Within HSE, Fe$_3$Co$_4$Pt$_3$ intermetallic (P3m1) (remark: doubtful: it includes the strain energy of another functional's geometry) is found to have a formation energy of -0.2 eV/atom.

Within r²SCAN, FeNb2O6 (P42/mnm) is found to have a largest spin moment on one atom of 3.602 μB. Experiment gives FeNb2O6 (Pbcn) an ordered moment of 3.87 μB (for Fe, 4.2 K).

Within r2SCAN+D3(BJ), Al$_6$TeSe$_2$S$_3$ (P3m1) (on the lattice of Ga6TeSe2S3) is found to have a median energy of the optical transitions of 5.678 eV.

ZrSn5Ga2O2 (Amm2) was studied in LDA (remark: doubtful), where its density of states within about 0.2 eV of the Fermi level equals 0.341 states/eV per atom.

Within r²SCAN, Zr3Fe2Cu (Cmmm) is found to have a lattice constant a of 4.542 Å, a lattice constant b of 13.58 Å, a lattice constant c of 3.154 Å, a density of 7.663 g/cm³, a mean distance to the nearest neighbour of 2.730 Å and a shortest distance from Cu to its first shell of neighbours of 2.765 Å.

Within AM05, ordered HfTa$_{0.5}$Nb$_{0.5}$Cr$_4$ (P$\bar{4}$m2) is found to have a volume of 14 Å³/atom.

Within LDA, PbH3Br (Cmc21) (remark: doubtful) is found to have a hole mass (harmonic mean over directions) of 0.799 m_e.

RuCo$_2$NiGe$_2$ (ruthenium cobalt nickel germanide) (P3m1) (on the lattice of RuCo2NiSi2) was studied in LDA, where its density of states within about 0.2 eV of the Fermi level equals 0.860 states/eV per atom, its spin polarisation near the Fermi level equals -10.42 % and its largest spin moment on one atom equals 0.223 μB.

Within rev-vdW-DF2, dry ice (carbon dioxide) (+3% uniaxial strain along [110], other dimensions held) is found to have an energy relative to the unstrained cell of -0.124 meV/atom and a uniaxial stress, positive in tension of 0.424 GPa.

ordered Be$_2$ZnSe$_{2.5}$Te$_{0.5}$ (P3m1) (+0.5% biaxial strain in the (0001) plane) was studied in HSE, where its calculated band gap equals 2.9 eV.

Within GGA-PBEsol, TaGeNi$_{12}$Ga$_2$ (I4/mmm) (-4.5% biaxial strain in the (001) plane) is found to have a density of states within about 0.4 eV of the Fermi level of 0.725 states/eV per atom, an energy relative to the unstrained cell of 41.29 meV/atom and a mean in-plane stress, positive in tension of -14.89 GPa.

Fe$_3$N$_2$ (iron nitride) (R$\bar{3}$c) was studied in r²SCAN, where its elastic constant C33 equals 375.1 GPa, its elastic constant C44 equals 85.57 GPa, its Poisson's ratio (Hill average) equals 0.424, its longitudinal speed of sound in a polycrystal equals 7.124 km/s, its transverse speed of sound in a polycrystal equals 2.581 km/s and its elastic Debye temperature equals 427.8 K.